DFT results

compound  symmetry  system  method  remark  result
Ru2B3  P63/mmc  Hf incorporated on the Ru sublattice, substitution level 1/16  HSE06  -  substitution energy 1.43 eV
CrFePd5Pt  Amm2  -  MS-PBEl  -  density of states within about 0.4 eV of the Fermi level 0.953 states/eV per atom; spin polarisation near the Fermi level 18.00 %; largest spin moment on one atom 3.500 μB
Mg4Pd2Ag3  P-3m1  (10-10) surface, 7.8 Å film  r2SCAN+D3(BJ)-ATM  -  work function 3.99 eV
(1 0 0) LaBiO2Te surface  I4mm  8.1 Å thick layer  PBEsol  -  surface energy 0.79 J/m²
(11-20) Ga3NPSb surface  P3m1  7.5 Å thick layer  r2SCAN  -  electron affinity 4.33 eV
(0 1 0) Sr2CaGa2Ge2 surface  Immm  9.2 Å thick layer  r2SCAN  -  mean distance to the nearest neighbour 2.776 Å; distance between the film's outermost nuclei 7.378 Å; shortest distance between two atoms 2.439 Å
AgCuSn  I4/mmm  -  PBEsol  -  energy of formation 0.01 eV per atom
In3Te4  R-3m  Zn incorporated on the In sublattice (site 1 of 2), substitution level 1/12  r2SCAN+D3(BJ)  -  substitution energy 0.42 eV
(0 0 1) Na2ThAg2Se4 surface  C2/m  13.9 Å thick layer  vdW-DF2  -  ionization potential 4.29 eV
CuBiHfS4  Imma  Ta incorporated on the Hf sublattice, substitution level 1/4  HSE06  doubtful  net spin moment of the cell 0.249 μB; largest spin moment on one atom 0.135 μB
Ta4W3  R-3m  -  r2SCAN+SOC  -  density of states within about 0.4 eV of the Fermi level 0.814 states/eV per atom
NaAcPb2S4  I4/mmm  -  PBEsol  -  lowest optical phonon at the zone centre (negative if imaginary) 48.29 cm⁻¹